Simulation summary

## HfTi2VN4 in P3m1
mBEEF results
formation energy: -1.51 eV/atom

## Ca₂CO₄ in Pnma, No. 62, on the lattice of Ca2SiO4
r2SCAN+D3(BJ) results
static dielectric constant: 14.0

## Mo₃Co in Cmmm, No. 65
r2SCAN+rVV10 results
density of states within about 0.2 eV of the Fermi level: 0.677 states/eV per atom
mean Fermi velocity: 4.512 10⁵ m/s
Drude plasma energy (mean over directions): 6.192 eV
resistivity times mean free path, ρλ (mean over directions): 8.419 10⁻¹⁶ Ω m²

## Sr₃SeTe₂ in P3̄m1, No. 164
GGA-PBEsol results
mean electron effective mass: 0.35 m_e

## ordered Cd₀.₂Hg₀.₈Se₀.₂Te₀.₈ in R3m, No. 160, +1.5% biaxial strain in the (11-20) plane
r²SCAN results
remark: without LO-TO splitting
highest zone-center phonon frequency: 172 cm-1

## V₂Re in P3̄m1, No. 164
r²SCAN results
formation energy: -0.38 eV/atom

## MnAu2Ga in Fm-3m
GGA-PBEsol results
density of states within about 0.2 eV of the Fermi level: 0.403 states/eV per atom
mean Fermi velocity: 7.949 10⁵ m/s
spin polarisation near the Fermi level: -18.97 %
largest spin moment on one atom: 3.843 μB

## alpha-Bi₂SeO₅
HSE12+SOC results
calculated smallest direct gap: 4.123 eV

## Ga₄BP₅ in I4̄, No. 82
r²SCAN results
remark: without LO-TO splitting
highest zone-center phonon frequency: 631 cm-1

## CaAg₂In in I4/mmm, No. 139
HISS results
density of states within about 0.4 eV of the Fermi level: 0.338 states/eV per atom

## AgCuHgSiSe4 in I-4
PET-OMat-S (machine-learned potential) results
remark: without LO-TO splitting
highest zone-center phonon frequency: 378 cm-1

## ordered Mg₀.₁₂₅Zn₀.₈₇₅S₀.₇₅Se₀.₂₅ in P3m1, No. 156
PET-OMAD-S (machine-learned potential) results
formation energy: -0.85 eV/atom

## Re₃Ga in Fm3̄m, No. 225, on the lattice of Mn3Ga
HISS results
calculated band gap: 0.00 eV

## TaNbRu2 in Imma
r²SCAN results
mean distance from Nb to its 14 nearest neighbours: 2.926 Å

## ordered In₀.₅Ga₀.₅S₀.₅Te₀.₅ in Pm, No. 6, +2% biaxial strain in the (001) plane, other dimensions held
GGA-PBEsol results
remark: doubtful
static dielectric constant: 20.3

## Pt₄Ni₃PdSi₄ in I4̄2m, No. 121
GGA-PBEsol results
density of states within about 0.4 eV of the Fermi level: 0.179 states/eV per atom
shear modulus (Hill average): 68.37 GPa
Young's modulus (Hill average): 186.5 GPa
highest zone-centre vibration of the computed cell: 458.0 cm⁻¹
energy of mixing from PtNiSi and PtPdSi in the P4/nmm structure: 12.02 meV/atom
Poisson's ratio (Hill average): 0.364